Sn$_4$Se$_3$S [Pm-3m] / DFT (r2SCAN) / lowest zone-centre optic mode frequency (negative when imaginary): -103.2 1/cm
H-lanthanum borate / DFT (PBE) / lowest zone-centre optic mode frequency (negative when imaginary): 49.89 1/cm
TiSiC$_2$ [P6$_3$mc] / PET-OMAD-S (machine-learned potential) / lowest zone-centre optic mode frequency (negative when imaginary): 105.0 1/cm
Cd3CSe [Pmmm] / MACE-MPA-0 (machine-learned potential) (remark: doubtful: it relaxed to a cell whose proportions differ from the given one's by over 8%) / lowest zone-centre optic mode frequency (negative when imaginary): -47.18 1/cm
AlOs$_2$Ta [Fm-3m], at the lattice parameters of VOs$_2$Al / MACE-MPA-0 (machine-learned potential) / lowest zone-centre optic mode frequency (negative when imaginary): 212.2 1/cm
La2SSe2 [P-6m2], -2.4% biaxial strain in the (10-10) plane / DFT (PBE) / lowest zone-centre optic mode frequency (negative when imaginary): -41.44 1/cm
zinc-blende mercury telluride, uniaxial [110] strain of +0.8% / DFT-LDA / lowest zone-centre optic mode frequency (negative when imaginary): 117.2 1/cm
TiWAl2 [Pmmm] / MACE-MPA-0 (machine-learned potential) / lowest zone-centre optic mode frequency (negative when imaginary): 71.50 1/cm